Calculated properties

Crystal & Space group & Case & Theory & Result \\
\hline
CoFe₃Mn & I4mm & - & PET-OMat-S (machine-learned potential) & lowest zone-center optical phonon frequency (negative if imaginary) 162.1 cm-1 \\
Fe₂LaMgSb₂ & P3̄m1 & - & PET-OMat-S (machine-learned potential) & lowest zone-center optical phonon frequency (negative if imaginary) 83.53 cm-1 \\
Ti3Ag & Pm-3m & - & BLYP & lowest zone-center optical phonon frequency (negative if imaginary) 130.9 cm-1 \\
Sn3Si2GeN8 & Cm & at 10 GPa & r2SCAN+D3(BJ) & lowest zone-center optical phonon frequency (negative if imaginary) 110.1 cm-1; relative permittivity εr (electronic contribution, averaged over directions) 6.030; static refractive index n(0) averaged over directions 2.456 \\
Ti2ZrO6 & P-3m1 & - & DFT (PBEsol) & lowest zone-center optical phonon frequency (negative if imaginary) -124.1 cm-1; relative permittivity εr (electronic contribution, averaged over directions) 8.362; static refractive index n(0) averaged over directions 2.892 \\
Sn4Pb4SeSTe6 & P-1 & - & PET-MAD-S 1.6 (machine-learned potential) & lowest zone-center optical phonon frequency (negative if imaginary) -81.07 cm-1 \\
In₃PSb₂ & P4/mmm & - & DFT (PBEsol) & lowest zone-center optical phonon frequency (negative if imaginary) 25.95 cm-1 \\
VPb & P213 & - & PET-OMat-S (machine-learned potential) & lowest zone-center optical phonon frequency (negative if imaginary) 14.94 cm-1 \\
GaPtLaSi & Cmcm & - & PET-OMat-S (machine-learned potential) & lowest zone-center optical phonon frequency (negative if imaginary) 69.16 cm-1 \\
SnCd₂Sr₃Ge & Imm2 & - & PET-OMat-S (machine-learned potential) & lowest zone-center optical phonon frequency (negative if imaginary) 36.85 cm-1 \\
FeHf₃Sc₂ & P6₃/mmc & - & DFT (PBEsol) & lowest zone-center optical phonon frequency (negative if imaginary) 40.81 cm-1 \\
W6SnPb & Pm-3 & - & MACE-MPA-0 (machine-learned potential) & lowest zone-center optical phonon frequency (negative if imaginary) 46.54 cm-1 \\
ZrB12 & Fm-3m & +2.4% biaxial strain in the (111) plane & hybrid DFT (HSE06) & lowest zone-center optical phonon frequency (negative if imaginary) 181.6 cm-1 \\
Mn₂O₃ & R3̄ & - & DFT (r2SCAN) & lowest zone-center optical phonon frequency (negative if imaginary) -77.32 cm-1 \\
Ni₂Sc & Fd3̄m & - & DFT (r2SCAN) & lowest zone-center optical phonon frequency (negative if imaginary) 120.5 cm-1 \\
Al₃Ru₆Y₂B & P6̄m2 & - & MACE-MPA-0 (machine-learned potential) & lowest zone-center optical phonon frequency (negative if imaginary) -72.52 cm-1 \\
SnNiYLi & F4̄3m & - & DFT (PBEsol) & lowest zone-center optical phonon frequency (negative if imaginary) 145.8 cm-1 \\
SiGeO₄ & Cmmm & - & DFT (r2SCAN) & lowest zone-center optical phonon frequency (negative if imaginary) 196.2 cm-1 \\
C₆H₈N₂O₂ & P2₁/c & pressurized to 2 GPa & r2SCAN+D3(BJ) & lowest zone-center optical phonon frequency (negative if imaginary) 65.20 cm-1 \\
GaRh₂As & Pmc2₁ & - & MACE-MPA-0 (machine-learned potential) & lowest zone-center optical phonon frequency (negative if imaginary) 73.90 cm-1 \\
Pb₃Fe₂Mn & Cmmm & - & hybrid DFT (HSE06) & lowest zone-center optical phonon frequency (negative if imaginary) 47.17 cm-1 \\
Ni₂BeSi & P4/mmm & - & vdW-DF2 & lowest zone-center optical phonon frequency (negative if imaginary) 111.0 cm-1 \\
AlNb₂HfC₂ & P6₃/mmc & - & PET-OMAD-S (machine-learned potential) & lowest zone-center optical phonon frequency (negative if imaginary) 59.47 cm-1 \\
CuRbGe₂ & P4₂/mmc & - & BEEF-vdW & lowest zone-center optical phonon frequency (negative if imaginary) -73.02 cm-1 \\
Co₆NiGe & P6̄m2 & - & DFT (LDA) & lowest zone-center optical phonon frequency (negative if imaginary) 122.5 cm-1 \\
Ga₄CdSb₄Se & Cm & - & SevenNet-0 (machine-learned potential) & lowest zone-center optical phonon frequency (negative if imaginary) 26.03 cm-1 \\
MgHg3S2Se2 & R3m & - & PBEsol+D3(BJ) & lowest zone-center optical phonon frequency (negative if imaginary) 11.25 cm-1 \\
SnCuPd₂ & P4/mmm & - & DFT (PBEsol) & lowest zone-center optical phonon frequency (negative if imaginary) 89.87 cm-1 \\
Cr3NiAl4 & P4/mmm & - & PET-OMat-S (machine-learned potential) & lowest zone-center optical phonon frequency (negative if imaginary) 121.5 cm-1 \\
MoCo7 & P-6m2 & - & MACE-MPA-0 (machine-learned potential) & lowest zone-center optical phonon frequency (negative if imaginary) 118.3 cm-1 \\
ZnHgMg₂S₄ & I4̄2m & - & DFT (PBEsol) & lowest zone-center optical phonon frequency (negative if imaginary) 50.60 cm-1 \\
SnAl₂S & I4̄2d & - & DFT (PBEsol) & lowest zone-center optical phonon frequency (negative if imaginary) 61.46 cm-1 \\